Calculated properties

* Ta2BeB in P21/m, (012) surface: learned potential, on a structure that it relaxed and DFT didn't adsorption energy of CO by a learned potential, on a structure that it relaxed and DFT didn't -2.44 eV
* TmAuGa2 in Cmcm, (010) surface: learned potential, on a structure that it relaxed and DFT didn't adsorption energy of CO by a learned potential, on a structure that it relaxed and DFT didn't -0.63 eV
* Zr2TiC3 in P-3m1, (11-22) surface: learned potential, on a structure that it relaxed and DFT didn't adsorption energy of CO by a learned potential, on a structure that it relaxed and DFT didn't -3.05 eV